HgLi2SeSnTe3 (Cm), +2.4% uniaxial strain along [010]; DFT-r2SCAN (remark: without LO-TO splitting); top zone-centre optical mode 348 cm-1